Calculated properties

C at the Σ13 (320)[001] symmetric tilt grain boundary in fcc Cu, one impurity atom per 0.69 nm² / r²SCAN (remark: this method missed its lab check) / segregation energy from an interstitial site in bulk Cu (negative if bound) (most stable site) -0.70 eV